La2Mo2O9 [P1] / the RPA on formation and cohesion (on r2SCAN's orbitals) / ACFDT-RPA formation energy: -2.73 eV/atom
VP [I4$_1$md] / the RPA on formation and cohesion (on r2SCAN's orbitals) / ACFDT-RPA formation energy: -0.85 eV/atom [expt.: VP (P63/mmc): formation enthalpy = -255.2 kJ/mol (298 K)]
LaYIn$_4$ [P6/mmm] / the RPA on formation and cohesion (on r2SCAN's orbitals) (remark: from fcc In) / ACFDT-RPA formation energy: -0.54 eV/atom
NiPdSi [P-62m] / the RPA on formation and cohesion (on r2SCAN's orbitals) / ACFDT-RPA formation energy: -0.57 eV/atom / E$_{coh}$ (RPA): 4.67 eV/atom
CuZn2GaS4 [I-4] / the RPA on formation and cohesion (on r2SCAN's orbitals) / ACFDT-RPA formation energy: -0.88 eV/atom / E$_{coh}$ (RPA): 3.27 eV/atom